Compound	Space group	Functional	Result
AgTiF5	Immm	r²SCAN	average Ag Bader charge 0.88 e; average Ti Bader charge 2.54 e; average F Bader charge -0.68 e
Y8CuAg2	C2/m	r²SCAN	volume scaling exponent of the magnetic moment 1.54; incompressibility K 51.5 GPa